First-principles data

crystal & system & method & remark & segregation energy from the fifth atomic layer to the top atomic layer (a site that bears an adatom) (negative if favourable) [eV] & segregation energy from the fifth atomic layer to the top atomic layer (a threefold site) (negative if favourable) [eV] & E_seg (atomic layer 5 → 3, negative if favorable) [eV] \\
\hline
clean GaN(0001)-2×2 with Ga adatoms & neutral Ca atom on Ga's site, 1.05 nm² cell & HSE06-D3(BJ)//r2SCAN+rVV10 & r2SCAN+rVV10 missed its lab check; includes a rearrangement of the surface; the polar slab has an unscreened field & -1.21 & -1.88 & 0.06 \\